Within r2SCAN+rVV10, AlN:Zn,Si (16.7 and 16.7 cat%, respectively), layered hexagonal structure with the layers fixed flat (clamped to the wurtzite phase's (0001) plane at +3% biaxial strain, one quasi-random Al32Zn8Si8N48 cell) is found to have a Q$_{Bader}$(Al), mean of 2.52 e, a Q$_{Bader}$(Zn), mean of 1.15 e, a Q$_{Bader}$(Si), mean of 3.16 e and a Q$_{Bader}$(N), mean of -2.40 e.

Al$_{0.75}$Sc$_{0.25}$N:Ca,Si (4.17 and 4.17 cat%, respectively), layered hexagonal structure with the layers fixed flat (stress-free, one quasi-random Al32Sc12Si2Ca2N48 cell) was studied in r2SCAN+rVV10, where its Q$_{Bader}$(Al), mean equals 2.51 e, its Q$_{Bader}$(Si), mean equals 3.11 e, its Q$_{Bader}$(Sc), mean equals 1.88 e, its Q$_{Bader}$(Ca), mean equals 1.39 e and its Q$_{Bader}$(N), mean equals -2.33 e.

Within r2SCAN+rVV10, wurtzite Al0.75Sc0.25N with Zn on 2.08% of the cation sites and Hf on 2.08% of the cation sites (stress-free, one quasi-random Al34Sc12HfZnN48 cell) is found to have a Q$_{Bader}$(Al), mean of 2.50 e.

Within r2SCAN+rVV10, AlN:Mg,Hf (8.33 and 8.33 cat%, respectively), layered hexagonal structure with the layers fixed flat (clamped to the wurtzite phase's (0001) plane at -3% biaxial strain, one quasi-random Al40Mg4Hf4N48 cell) is found to have a Q$_{Bader}$(Al), mean of 2.52 e, a Q$_{Bader}$(Mg), mean of 1.69 e, a Q$_{Bader}$(Hf), mean of 2.32 e and a Q$_{Bader}$(N), mean of -2.43 e.

HfO$_{2}$ in the monoclinic P21/c phase, Al substituting on 3.12% of cation sites and H on 1.56% of anion sites (stress-free, one quasi-random Hf31AlO63H cell) was studied in r2SCAN+rVV10, where its Q$_{Bader}$(Al), mean equals 2.58 e, its Q$_{Bader}$(Hf), mean equals 2.72 e, its Q$_{Bader}$(O), mean equals -1.37 e and its Q$_{Bader}$(H), mean equals -0.63 e.

polar orthorhombic (Pca21) Hf$_{0.5}$Zr$_{0.5}$O$_{2}$ with Al on 6.25% of the cation sites and Cl on 3.12% of the anion sites (stress-free, one quasi-random Hf15Zr15Al2O62Cl2 cell) was studied in r2SCAN+rVV10, where its Q$_{Bader}$(Al), mean equals 2.58 e, its Q$_{Bader}$(Hf), mean equals 2.73 e, its Q$_{Bader}$(Zr), mean equals 2.68 e, its Q$_{Bader}$(O), mean equals -1.37 e and its Q$_{Bader}$(Cl), mean equals -0.77 e.

AlN:Zn,Ge (16.7 and 16.7 cat%, respectively), layered hexagonal structure with the layers fixed flat (stress-free, one quasi-random Al32Zn8Ge8N48 cell) was studied in r2SCAN+rVV10, where its Q$_{Bader}$(Al), mean equals 2.52 e, its Q$_{Bader}$(Zn), mean equals 1.16 e, its Q$_{Bader}$(Ge), mean equals 2.13 e and its Q$_{Bader}$(N), mean equals -2.23 e.

(Hf, C)-codoped rock-salt Al$_{0.67}$Sc$_{0.33}$N with 2.08% of the cations replaced by Hf and 2.08% of the anions by C (stress-free, one quasi-random Al31Sc16HfCN47 cell) was studied in r2SCAN+rVV10, where its Q$_{Bader}$(Al), mean equals 2.52 e, its Q$_{Bader}$(Sc), mean equals 1.89 e, its Q$_{Bader}$(Hf), mean equals 2.31 e, its Q$_{Bader}$(N), mean equals -2.30 e and its Q$_{Bader}$(C), mean equals -2.73 e.